Calculated properties

Ga1 Y1 Zn2, (101̄0) thin film, ~7 Å thick, indexed on the ordered crystal's axes, outermost Y replaced by Gd by DFT-PBEsol -> average nearest-neighbor distance 2.684 Å, vertical distance between the top and bottom atoms 6.123 Å, substituent–host NN distance in the slab 2.850 Å
V2CAs2 (R-3m) by PBEsol+DMFT -> maximum long-time d-shell magnetic moment in the paramagnetic phase 0.145 Bohr magnetons, maximum equal-time d-shell moment 1.778 Bohr magnetons, mass enhancement m*/m 1.152
monoclinic B1 C1 La6 Mg4 (C2/m, no. 12) by DFT-PBEsol -> formation energy per atom 0.0 eV per atom
monoclinic Fe2 Pt1 Re1 (C2/m, no. 12) by PET-OMat-S (machine-learned potential) (remark: not the ground state) -> formation energy per atom 0.0 eV per atom
tetragonal Ge1 Ni5 Si1 (P4/mmm, no. 123), neutral Ni vacancy (11-fold site), 28-site supercell by DFT (LDA) -> density of electronic states g(E) within roughly 0.4 eV on either side of the Fermi level 0.468 states/eV per atom
orthorhombic Ag6 Au3 Ni1 Rh2 (Cmmm, no. 65) by MVS -> magnetic moment 0.2 μB/atom
tilasite (CaMgAsO₄F), Bi replacing Ca, 1-in-4 replacement by DFT (LDA) (remark: doubtful: it includes the strain energy of another functional's geometry) -> energy of substitution 6.9 eV
orthorhombic Ga1 La3 Zn2 (Cmmm, no. 65), (100)-oriented surface, t_film = 7.8 Å by mBEEF -> WF 3.2 eV
Zr2FeIn (P4/mmm) by rMS-RPBEl (remark: doubtful: it includes the strain energy of another functional's geometry) -> formation energy per atom -0.3 eV per atom
rhombohedral Hf1 Te2 (R3̄m, no. 166) by GAM -> density of electronic states g(E) within roughly 0.2 eV on either side of the Fermi level 0.261 states/eV per atom, average v_F 4.468 10⁵ m/s
CoC4N2H4Cl2 (Cmmm), sheet, 3 layers by HISS -> magnetic moment 0.2 μB/atom
Ti4Rh5Cu (P4/mmm), neutral Rh vacancy (site 1 of 3), 40-atom cell by BEEF-vdW -> density of electronic states g(E) within roughly 0.4 eV on either side of the Fermi level 0.820 states/eV per atom